Simulation summary

IrAsS₄ (space group C2/m), hole carriers / r2SCAN with spin–orbit coupling (remark: The undoped crystal's own electrons and holes change the coefficient by 10 μV/K or more up to 10¹⁹ per cm³ at 600 K and up to 10²⁰ at 900 K, and the second set's often at heavier doping and lower temperature too. Those values, of which some even have their sign reversed, hang on the gap, and on giving electrons and holes the same relaxation time. r2SCAN usually makes a gap too narrow. HSE06 gives these bands a gap of 0.91 eV) / S (300 K, doping 1e+18 cm⁻³) 655 μV K⁻¹ / S (300 K, doping 1e+19 cm⁻³) 460 μV K⁻¹ / S (300 K, doping 1e+20 cm⁻³) 266 μV K⁻¹ / S (300 K, doping 1e+21 cm⁻³) 101 μV K⁻¹
PbCs₆S₄ (space group P6₃mc) / r2SCAN+rVV10 / one-dimensional r.m.s. amplitude of vibration of cesium atoms at 0 K 0.053 Å / one-dimensional r.m.s. amplitude of vibration of lead atoms at 0 K 0.040 Å / one-dimensional r.m.s. amplitude of vibration of sulfur atoms at 0 K 0.069 Å
AlBa₃HO₄ (space group Pnma) / r2SCAN / one-dimensional r.m.s. amplitude of vibration of barium atoms at 298 K 0.090 Å / one-dimensional r.m.s. amplitude of vibration of aluminum atoms at 298 K 0.075 Å / one-dimensional r.m.s. amplitude of vibration of oxygen atoms at 298 K 0.108 Å / one-dimensional r.m.s. amplitude of vibration of hydrogen atoms at 298 K 0.173 Å
RuCaO₃ (space group Pnma), Ru(3d) photoemission peak, reference: ruthenium, in space group 194 / r2SCAN / binding energy relative to the Fermi level 280.71 eV / XPS binding energy shift 0.71 eV / core-level shift in the initial-state approximation 1.26 eV / final-state contribution to the core-level shift -0.55 eV
Ga₄Sr₃O₉ (space group P1̄), conduction-band electrons / HSE06 with spin–orbit coupling / S (600 K, doping 1e+18 cm⁻³) -461 μV K⁻¹ / S (600 K, doping 1e+19 cm⁻³) -266 μV K⁻¹ / S (600 K, doping 1e+20 cm⁻³) -102 μV K⁻¹
RhMgCuF₆ (space group P4₂nm) / r2SCAN / phonon cutoff frequency 534 cm⁻¹ / average phonon frequency ⟨ω⟩ 271 cm⁻¹ / Debye temperature θD from the average phonon frequency 519 K / max. phononic bandgap width 0 cm⁻¹ / vibrational energy at 0 K 50.3 meV atom⁻¹ / cv at 298 K 0.627 kJ/(kg K)
VO₂ (space group I4/m) / r2SCAN+U / calculated band gap Eg 0.80 eV [observed: VO2 (P21/c): optical gap = 0.6 eV (threshold of d-d transitions, optical absorption)]
LBO (LiB₃O₅) / r2SCAN / ε_inf 2.56 / vibrational part of the static dielectric constant 2.99 / RI 1.60 / birefringence magnitude 0.044 / R (below Eg) 0.053 / electronic polarisability 6.53 Å³ per formula unit [observed: refractive index = 1.6 (single crystal), size of the birefringence = 0.045 (single crystal, approximate)]